{"compound": "yttrium tantalum telluride YTaTe4", "space_group": "P-6m2, #187", "system": "P = 1.5 GPa", "method": "DFT-PBE", "mass per unit volume [g/cm^3]": 7.227, "average distance from each atom to its closest neighbor [Å]": 2.938, "mean bond length between the Ta site and its 6 nearest neighbours [Å]": 2.824}
{"compound": "AsCl8Ta", "space_group": "P2, #3", "method": "DFT-r2SCAN", "remark": "doubtful: it includes the strain energy of another functional's geometry", "enthalpy of formation [eV per atom]": -1.27}